{"formula": "InCl3 adsorbed on bare amorphous InGaZnO4", "case": "coverage 0.86 per nm², intact", "xc": "ωB97M-V//r²SCAN+rVV10", "remark": "not checked against measurements; one small patch, and a learned potential made the glass; counts from the monomer, though the vapour can be largely dimers", "adsorption energy (negative if bound) [eV]": -3.53}
{"formula": "Ta(NtBu)(NEt2)3 adsorbed on a free monolayer of MoS2, with one top S in 16 missing", "case": "coverage 0.72 per nm², intact", "xc": "HSE06-D3//r²SCAN+rVV10", "remark": "not checked against measurements; the gap nearly closes, so it's sensitive to the cell and method", "adsorption energy (negative if bound) [eV]": -1.50}
{"formula": "V(NMe2)4 adsorbed on hydroxylated α-Al2O3(0001), with 15.3 bridging OH per nm²", "case": "coverage 0.73 per nm², intact", "xc": "RPBE-D3//r²SCAN+rVV10", "remark": "not checked against measurements", "adsorption energy (negative if bound) [eV]": -0.85}
{"formula": "HfCl4/β-Si3N4(10-10) adsorption system, bare surface", "case": "coverage 0.76 per nm², intact", "xc": "r²SCAN+rVV10", "remark": "not checked against measurements; partly dissociated, with a bond stretched by over 18%; at best metastable, as a reacted form is lower in r2SCAN+rVV10", "adsorption energy (negative if bound) [eV]": -1.94}
{"formula": "H2S adsorbed on α-cristobalite SiO2(101) with 4.9 Si-CH3 per nm²", "case": "coverage 0.61 per nm², intact", "xc": "RPBE-D3//r²SCAN+rVV10", "remark": "not checked against measurements", "adsorption energy (negative if bound) [eV]": -0.26}
{"formula": "RuCpEt(CO)2 adsorbed on bare Ru(0001)", "case": "coverage 0.99 per nm², intact", "xc": "vdW-DF2", "remark": "the same calculation in r2SCAN+rVV10 missed its lab check; at best metastable, as a reacted form is lower in r2SCAN+rVV10", "adsorption energy (negative if bound) [eV]": -1.11}
{"formula": "PF3 on Ni-terminated delta-Ni2Si(100) (axes b < a < c)", "xc": "rev-vdW-DF2", "remark": "this method missed its lab check", "adsorption energy (negative if bound) [eV]": -1.64, "formation energy (against HF(g), PH3(g) and H2(g)) [eV]": -3.04}
{"formula": "ZnEt2 adsorbed on chlorinated rutile TiO2(110), with 2.6 terminal Cl and 2.6 bridging Cl per nm²", "case": "coverage 0.87 per nm², intact", "xc": "HSE06-D3//r²SCAN+rVV10", "remark": "not checked against measurements; depends on the slab's thickness; at best metastable, as a reacted form is lower in r2SCAN+rVV10", "adsorption energy (negative if bound) [eV]": -1.17}
{"formula": "Ni(CO)4/NiAl(110) adsorption system (Al/Ni-terminated, 6.4 CO/nm² preadsorbed)", "case": "0.94 nm² cell", "xc": "r²SCAN+rVV10//rev-vdW-DF2", "remark": "the same calculation in rev-vdW-DF2 missed its lab check on clean surfaces", "adsorption energy (negative if bound) [eV]": -0.42}
{"formula": "atomic O adsorbed on bare CoSi2(111), ending in a Si-Co-Si trilayer", "case": "coverage 0.91 per nm²", "xc": "r²SCAN+rVV10", "remark": "not checked against measurements; a bond of the surface opens", "adsorption energy (negative if bound) [eV]": -5.88, "adsorption energy (against half a free O2 molecule) [eV]": -3.05}
{"formula": "SiCl4/WC(0001) (W-terminated, clean)", "case": "coverage 1.14 per nm², intact", "xc": "r²SCAN+rVV10", "remark": "this method missed its lab check; at best metastable, as a reacted form is lower in r2SCAN+rVV10", "adsorption energy (negative if bound) [eV]": -0.82}
{"formula": "SiH2Cl2 adsorbed on 4H-SiC(0001), with one OH on each top Si atom", "case": "coverage 1.02 per nm², intact", "xc": "RPBE-D3//r²SCAN+rVV10", "remark": "not checked against measurements; an idealized termination", "adsorption energy (negative if bound) [eV]": -0.30}
{"formula": "GeH4 on TiN(111) with θ(O) = 1 ML in the next N lattice positions and θ(H) = 1/3 ML on top of the O", "case": "coverage 1.08 per nm², intact", "xc": "rev-vdW-DF2", "remark": "not checked against measurements; an idealized termination", "adsorption energy (negative if bound) [eV]": -0.27}
{"formula": "WCl5 adsorbed on Ir(111)-(2×2)-O with 0.25 ML O in fcc hollows", "case": "coverage 0.98 per nm², intact", "xc": "r²SCAN+rVV10", "remark": "not checked against measurements; a bond of the surface opens", "adsorption energy (negative if bound) [eV]": -3.48}
{"formula": "CH3CH2CH2CH3 on Rh(211)", "xc": "r²SCAN+rVV10//rev-vdW-DF2", "remark": "the same calculation in rev-vdW-DF2 missed its lab check; the slab's lower magnetic state isn't used", "adsorption energy (negative if bound) [eV]": -0.82, "formation energy (against CH4(g) and H2(g)) [eV]": 1.39}
{"formula": "atomic O adsorbed on fluorinated monoclinic ZrO2(-111), with 18.0 F per nm²", "case": "coverage 0.75 per nm²", "xc": "ωB97M-V//r²SCAN+rVV10", "remark": "not checked against measurements; the surface is metastable, as it has a lower form; a bond of the surface opens", "adsorption energy (negative if bound) [eV]": -1.59, "adsorption energy (against half a free O2 molecule) [eV]": 1.08}